Pt1 S4 Sn1 (space group P2/m), -0.5% biaxial strain in the (100) plane by PBE+D3(BJ) → lowest Γ-point phonon frequency excluding acoustic modes (imaginary reported as negative) 100.8 cm⁻¹
C2 Si1 V1 (space group P3m1) by PET-MAD-S 1.6 (machine-learned potential) → lowest Γ-point phonon frequency excluding acoustic modes (imaginary reported as negative) 138.9 cm⁻¹
CdSnS2 (space group R3m) by LDA → lowest Γ-point phonon frequency excluding acoustic modes (imaginary reported as negative) 42.46 cm⁻¹
ScYN2 (space group P3m1) by PBEsol → lowest Γ-point phonon frequency excluding acoustic modes (imaginary reported as negative) 225.4 cm⁻¹, mean clamped-ion dielectric constant 7.236, isotropically averaged refractive index n(λ → ∞) 2.690
germanium carbide (space group P3m1), -3% biaxial strain in the (0001) plane by GFN1-xTB (tight binding) → lowest Γ-point phonon frequency excluding acoustic modes (imaginary reported as negative) 87.19 cm⁻¹
O6 Pb2 Sn1 Ti1 (space group I4/m) by PBE → lowest Γ-point phonon frequency excluding acoustic modes (imaginary reported as negative) -55.36 cm⁻¹
Bi1 Sb1 Se1 Te2 (space group R3m), +3.6% biaxial strain in the (0001) plane, other dimensions held by PBE+D3(BJ) → lowest Γ-point phonon frequency excluding acoustic modes (imaginary reported as negative) 39.29 cm⁻¹
SnSi5C6 (space group Cm) by SevenNet-l3i5 (machine-learned potential) → lowest Γ-point phonon frequency excluding acoustic modes (imaginary reported as negative) 129.4 cm⁻¹
Pb2 S2 Sn1 Te1 (space group Immm) by PET-OMat-S (machine-learned potential) → lowest Γ-point phonon frequency excluding acoustic modes (imaginary reported as negative) -59.07 cm⁻¹
ordered Mg0.5Zn0.5S0.25Te0.75 (space group Pm) by PET-OMAD-S (machine-learned potential) → lowest Γ-point phonon frequency excluding acoustic modes (imaginary reported as negative) 32.65 cm⁻¹
Hf2Ti2Si3Ge (space group Pm) by PET-MAD-S 1.6 (machine-learned potential) → lowest Γ-point phonon frequency excluding acoustic modes (imaginary reported as negative) 119.0 cm⁻¹
ordered GaP0.6As0.4 (space group R3m) by PET-MAD-S 1.6 (machine-learned potential) → lowest Γ-point phonon frequency excluding acoustic modes (imaginary reported as negative) 50.92 cm⁻¹